Simulation summary

Within PBEsol, for the best-conducting or the mean polarisation, Hg₃Mg₅Sb (#193) (wavelength: 300, thickness: 10) is found to have an energy of the lowest plasmon for the best-conducting or the mean polarisation of 11.49 eV.
BiO₆WY (#5) was studied in DFT-HSE06, where its computed band gap equals 3.37 eV. Experiment gives BiO6WY (phase not stated) a band gap of 2.71 eV.
Within r2SCAN with the coupling to phonons, AlB₄Be₂ (#71) is found to have a Sommerfeld coefficient γ in r2SCAN of 3.01 mJ/(mol K²).
Within DFT-r2SCAN, Al₂Co (#225) is found to have a net moment of 0.00 μB per atom.
B₈O₁₄PbSr (#6) was studied in DFT-r2SCAN, where its energy of formation equals -2.62 eV per atom.
Within DFT-PBEsol, YbPdAl (Pnma) is found to have a mean linear thermal expansion at 300 K in the full quasi-harmonic approximation by PBEsol of 13.9 10⁻⁶/K, a share of the other modes' expansion at 300 K that stiffening modes cancel, by PBEsol of 0.0 % and a mismatch with 21 × 10⁻⁶/K of the mean linear thermal expansion at 300 K by PBEsol of 8.0 10⁻⁶/K.
AcGeNaS₄ (#4) was studied in DFT-PBEsol, where its density equals 4.05 g/cm³.
Al₂SbSe₆Y (#6) was studied in DFT-r2SCAN, where its electronic permittivity by r2SCAN equals 7.09.
Within r2SCAN+rVV10, CuPbS₃Sc (#63) is found to have a static permittivity of 74.1.
Within DFT-r2SCAN, TcTiZr (#107) (remark: the magnetic order is undecided) is found to have a net moment of 0.00 μB per atom.
Within r2SCAN+rVV10, CdCl (cadmium monochloride) (#11) is found to have a net moment of 0.00 μB per atom.
LuH (lutetium monohydride) (#166) was studied in DFT-PBEsol, where its net moment equals 0.00 μB per atom.
Within r2SCAN, from the Fermi surface, B₂PaW (#62) is found to have a mean plasma frequency of 2.29 eV.
Within DFT-PBEsol, Pt4Al5Si3 (P-42m) is found to have an energy of formation of -0.78 eV per atom.
Within r2SCAN+rVV10, C₂K₂Rh (#164) is found to have a net moment of 0.00 μB per atom.
Br₅Ga₂ISr (#19) (window: 120 400) was studied in r2SCAN+rVV10, where its strongest Raman line between 120 and 400 cm⁻¹ equals 161 cm⁻¹, its scattering efficiency of the strongest Raman line between 120 and 400 cm⁻¹ equals 567.3 10⁻⁹ per cm and steradian, its scattering efficiency of all the Raman lines between 120 and 400 cm⁻¹, longitudinal ones aside equals 829.8 10⁻⁹ per cm and steradian, its share of the strongest Raman line between 120 and 400 cm⁻¹ in the spectrum's area equals 39 % and its highest vibration at Γ, without the longitudinal shift equals 318 cm⁻¹.